r²SCAN gives Al2V3S6 [P-31c] a modulus of rigidity of 55 GPa and a Young modulus of 138 GPa.
r2SCAN+U predicts that szomolnokite (FeSO4·H2O) [C2/c] has a modulus of rigidity of 25 GPa and a Young modulus of 64 GPa.
r²SCAN gives Hf2ZrNi9 [P63/mmc] a modulus of rigidity of 91 GPa and a Young modulus of 237 GPa.
r²SCAN predicts that B20 manganese monosilicide has a modulus of rigidity of 107 GPa and a Young modulus of 269 GPa.
r²SCAN predicts that WMn [Pm-3m] has a modulus of rigidity of 60 GPa and a Young modulus of 163 GPa.
r²SCAN gives Li8TiP4 [P4_2mc] a modulus of rigidity of 36 GPa and a Young modulus of 86 GPa.
r²SCAN predicts that CrRu3 [P63/mmc] (no spin) has a modulus of rigidity of 165 GPa and a Young modulus of 423 GPa.
r²SCAN gives CoPd2TlH [Pmmm] a modulus of rigidity of 46 GPa and a Young modulus of 124 GPa.